Calculated properties

| crystal | space group | case | method | remark | result |
|---|---|---|---|---|---|
| LaBiO4 | No. 15 | - | HSE06+BSE | doubtful | binding energy of the lowest direct exciton 0.416 eV |
| BeZnSe2 | - | (010) slab, slab thickness ca. 8 Å, Miller indices {110} in the underlying cubic lattice, Te substitution at the outermost Se positions | vdW-DF2 | - | ionization energy 4.74 eV |
| Ba2AuSb | No. 225 | (110) slab, 14.3 Å thick layer | DFT-r2SCAN | - | ionization energy 3.19 eV |
| RhTeBr | P3m1 | - | HSE06+D3(BJ) | - | theoretical smallest direct gap 2.119 eV; hole mass (harmonic mean over directions) 1.084 m_e |
| TiRuRhIn | No. 216 | (110) slab, 6.6 Å thick layer | N12 | - | density of states within about 0.2 eV of the Fermi level 0.712 states/eV per atom |
| YPd6Sb4 | No. 187 | Xe_i^0 defect, periodic cell with 33 atoms | SCAN+rVV10 | - | density of states within about 0.4 eV of the Fermi level 0.384 states/eV per atom |
| Sc4Pt2PdAg | R-3m | Zr substituting for Sc (8-fold site), 1 in 16 | DFT-HSE06 | - | density of states within about 0.4 eV of the Fermi level 0.513 states/eV per atom |
| MoSSe | - | two-dimensional crystal | DFT-PBEsol | - | ionization energy 5.61 eV |